DFT results

Ga2SnF8 in P-3m1 / r2SCAN / bandgap pressure coefficient αP: -10.9 meV/GPa / theoretical dE_g/d ln V: 0.75 eV / theoretical direct band gap deformation potential ∂Eg,dir/∂ln V: 0.22 eV / bulk modulus of elasticity: 69.4 GPa
Ag9Au2Zn in P4/mmm / r2SCAN / unscreened Drude plasma energy: 7.71 eV / minimum unscreened ħω_p over polarizations: 7.63 eV / plasmonic quality factor −ε1/ε2 at 633 nm: 7.3 / solar-weighted absorptance of an optically thick sample: 11 % / daylight transmission at 10 nm thickness: 52 % / width of the energy range where the principal components of Re ε differ in sign: 0.00 eV